DFT results

crystal; method; remark; result
film of hexagonal VP(10-10) on α-Ga(001); r2SCAN+rVV10; -; "work of separation 1.61 J/m^2; shortest distance across the interface 2.33 Å; contact potential difference 0.638 eV"
I4/mmm HfH2(101) on P63/mmc AuSn(10-10); r2SCAN+rVV10; -; "work of separation 1.79 J/m^2; shortest distance across the interface 2.53 Å; contact potential difference -0.605 eV"
film of orthorhombic CaTi2O4(001) on hexagonal TaS2(0001); r2SCAN+rVV10; -; "work of separation 2.36 J/m^2; shortest distance across the interface 2.71 Å; contact potential difference -3.16 eV"
R3c BiAlO3(11-20) on I-42d CuInS2(110); r2SCAN+rVV10; -; "work of separation 1.09 J/m^2; shortest distance across the interface 2.10 Å; interfacial dipole -0.385 eV"
film of α-V3S(110) on hexagonal Dy(10-10); r2SCAN+rVV10; -; "work of separation 2.69 J/m^2; shortest distance across the interface 2.65 Å; contact potential difference 0.268 eV"
film of monoclinic Ni3Sn4(001) on orthorhombic PdSe2(001); r2SCAN+rVV10; this method failed a lab check: work of separation; work of separation 0.917 J/m^2
film of tetragonal Cu2ZnSiTe4(001) on cubic InAs(100); r2SCAN+rVV10; -; "work of separation 1.13 J/m^2; shortest distance across the interface 2.36 Å; interfacial dipole -0.483 eV"
Sn(100)/CeO2(110); r2SCAN+rVV10; this method failed a lab check: a work of adhesion's change between two substrates; "work of separation 1.15 J/m^2; work of adhesion (lesser of the work of separation and twice the metal surface energy) 1.15 J/m^2"
film of monoclinic SrBi2O4(100) on orthorhombic YAlO3(001); r2SCAN+rVV10; -; "work of separation 0.604 J/m^2; shortest distance across the interface 1.87 Å; interfacial dipole -1.70 eV"
P-6m2 TaN(10-10) on Pnnm NiSb2(101); r2SCAN+rVV10; -; "work of separation 0.769 J/m^2; shortest distance across the interface 2.14 Å; contact potential difference 0.812 eV"
P6/mmm HfB2(10-11) on Fm-3m TiN(100); r2SCAN+rVV10; -; "work of separation 2.07 J/m^2; shortest distance across the interface 2.38 Å; contact potential difference 1.55 eV"
film of t-ZrO2(100) on cubic InSb(110); r2SCAN+rVV10; -; "work of separation 0.742 J/m^2; shortest distance across the interface 2.19 Å; interfacial dipole -1.25 eV"